{"compound": "interstitial O near the interface of amorphous SiO2 on amorphous InGaZnO4 (model 2)", "system": "4.0 Å into the amorphous InGaZnO4 from interface 2, bonded to 2 In + 1 Zn at charge +1, bonded to 2 In + 1 Zn at charge -2", "method": "HISS", "remark": "one site in one model; a metastable level in HSE06; the glass itself may hold the carrier; the defect moves or rebonds away from this site; not converged with the cell's size; its depth differs with its charge; the same calculation in HSE06 missed its lab check", "transition level above valence band of amorphous InGaZnO4 (0/-1) [eV]": 2.70}